DFT (PBEsol) predicts that Ba₂F₂IBr (P2₁/m, no. 11) (superlattice period 2 + 2) has a mean bond length at the I site for 18-fold coordination of 3.886 angstrom and a mean bond length at the Br site for 18-fold coordination of 3.850 angstrom.